Simulation summary

TASK predicts that ordered In0.5Ga0.5O in No. 166 has a calculated band gap of 0.00 eV.

TASK predicts that a neutral missing cesium atom (V(Cs)) in Cs2MgCrH6 in No. 164 (30-site supercell) has a net spin moment of the cell of 6.999 μB and a largest spin moment on one atom of 2.522 μB.

HISS predicts that ordered In0.5Al0.5S (010) in No. 46 (thickness t = 9.0 Å) has a calculated band gap of 3.35 eV.

r2SCAN+SOC predicts that Sc2ZrPd (110) in No. 123 (thickness t = 11.6 Å) has a density of states within about 0.2 eV of the Fermi level of 1.094 states/eV per atom.